Simulation summary

cubic Mn4ZnS8 (F-43m, No. 216) was studied in DFT (r2SCAN) (remark: metallic, and in good metals electrons carry most of the heat), where its ratio of bulk to shear moduli (K/G) equals 2.25, its vl equals 5.22 km/s, its transverse acoustic velocity equals 2.76 km/s, its average speed of sound equals 3.08 km/s, its θD equals 346 K and its minimum phonon thermal conductivity equals 0.85 W/mK. tetragonal Ga4Zn4Mg (I4/mmm, No. 139) was studied in DFT (r2SCAN), where its elastic constant C11 equals 88.1 GPa, its elastic constant C12 equals 67.7 GPa, its elastic constant C13 equals 42.6 GPa, its elastic constant C33 equals 140 GPa, its elastic constant C44 equals 3.8 GPa and its elastic constant C66 equals 11.3 GPa.